When the reaction W(C$_{6}$H$_{6}$)(CO)$_{3}$(g) → W(C$_{6}$H$_{6}$)(CO)$_{2}$(g) + CO(g) is calculated with r²SCAN-D4//ωB97X-D3(BJ) (remark: not checked against measurements), the bond dissociation energy D_0 is 2.89 eV.
When interstitial B in zinc-blende SiGe (space group F-43m) (an ordered alloy, charge 0, spin 1/2, about Cs symmetry, nucleus: Ge with 1 B at 1.98 Å and 2 Si at 2.32 Å, with the most spin) is calculated with HSE06 hybrid DFT (remark: this charge is never the stable one; the isotropic part lacks core polarization), the isotropic hyperfine coupling A$_{iso}$ of the ⁷³Ge nucleus is -69.6 MHz and the b(⁷³Ge) (hyperfine tensor with A∥ = a + 2b) is -22.0 MHz.
We ran PBEsol on r²SCAN+rVV10 geometries on an O vacancy at the 180° domain wall on (100) in polar orthorhombic (Pca2₁) Hf$_{0.5}$Zr$_{0.5}$O$_{2}$ (tetragonal mode preserved across the wall, polar layers in registry, layered cation order along c, q = +2, defect at (0.25, 0.25, 0.25) in the nonpolar parent cell, 4-fold coordinated O site, one defect per 51 Å² of wall, wall motion with O remaining in its cation tetrahedron) (remark: not checked against measurements; depends on the cell's width) and found that its total barrier to moving the same area of domain wall with no defect present is 0.294 eV.
When the solution-phase reaction HF + [GeF$_{4}$(OH)$_{2}$]²⁻ → H$_{2}$O + [GeF$_{5}$(OH)]²⁻ (solvent: water) is calculated with ωB97M-V/SMD//B3LYP-D4 with 12 explicit outer waters (remark: not checked against measurements, and ωB97M-V/SMD's mean absolute error on binding constants is 1.8 log units), the log K at 25 °C is 6.0 and the standard reaction Gibbs energy at 25 °C is -34.0 kJ/mol.